Formula, Symmetry, Method, Result
Pb2HfTiO6, Fm-3m, PBE+U, c44 70.28 GPa
gadolinium orthogallate, No. 161, MACE-MPA-0 (machine-learned potential), c44 58.28 GPa
TiInO3, No. 161, PET-OMat-S (machine-learned potential), c44 51.67 GPa; Voigt-Reuss-Hill Poisson ratio ν_VRH 0.313; longitudinal wave velocity of the polycrystalline aggregate 5.621 km/s; isotropic aggregate VS 2.932 km/s; elastic Debye temperature θD 427.0 K
SnGeSeTe, No. 160, MACE-MPA-0 (machine-learned potential), c44 15.94 GPa; Voigt-Reuss-Hill Poisson ratio ν_VRH 0.294; longitudinal wave velocity of the polycrystalline aggregate 2.838 km/s; isotropic aggregate VS 1.534 km/s; elastic Debye temperature θD 166.6 K